- Ba2CaGa2As4 [C2/m]: r2SCAN+rVV10 F_vib(50 K) 24 meV/atom, F_vib(100 K) 19 meV/atom, F_vib(200 K) -5 meV/atom, F_vib(298 K) -41 meV/atom, F_vib(600 K) -193 meV/atom, F_vib(1000 K) -454 meV/atom
- ZnSe2O5 [Pbcn]: r²SCAN F_vib(50 K) 63 meV/atom, F_vib(100 K) 61 meV/atom, F_vib(200 K) 50 meV/atom, F_vib(298 K) 30 meV/atom, F_vib(600 K) -66 meV/atom, F_vib(1000 K) -249 meV/atom
- In2AlAs3 [I-4m2]: r2SCAN+rVV10 F_vib(50 K) 32 meV/atom, F_vib(100 K) 27 meV/atom, F_vib(200 K) 7 meV/atom, F_vib(298 K) -23 meV/atom, F_vib(600 K) -160 meV/atom, F_vib(1000 K) -400 meV/atom
- B2 RbCl: r2SCAN+rVV10 F_vib(50 K) 17 meV/atom, F_vib(100 K) 10 meV/atom, F_vib(200 K) -19 meV/atom, F_vib(298 K) -60 meV/atom, F_vib(600 K) -231 meV/atom, F_vib(1000 K) -518 meV/atom